DFT results

tetragonal Al3PSb2 in #119 (+0.5% biaxial strain in the (110) plane) was studied in vdW-DF-C09, where its calculated E_g (direct) equals 0.867 eV. Within SCAN, tetragonal Mg4S2SeTe in #99 is found to have an effective mass of electrons of 0.33 m_0. orthorhombic Sc3SiTe2 in #71 was studied in SCAN (remark: doubtful: it includes the strain energy of another functional's geometry), where its formation energy per atom equals -1.13 eV atom⁻¹. Within GW (G0W0 from PBE), HfZr2TiO8 in Pm is found to have a calculated E_g (direct) of 5.855 eV. orthorhombic Al4ZrSiO10 in #38 was studied in WC, where its effective mass of electrons equals 2.93 m_0. TaV3CN in Imm2 (on the lattice of TaMo3CN) was studied in HSEsol+SOC, where its near-Fermi-level density of states (DOS, window half-width ≈ 0.2 eV) equals 0.670 states/eV per atom. Within HSE06+BSE, tetragonal Cs2ZnF4 in #139 is found to have a lowest direct exciton binding energy of 1.635 eV, an excitation energy of the lowest-lying bright excitonic state of 6.710 eV and a refractive index at 589 nm including excitonic effects of 1.628. Within DFT-PBEsol, monoclinic Mg2HfO4 in #12 (-2.25% biaxial strain in the (100) plane, other dimensions held) is found to have a static dielectric constant of 11.7.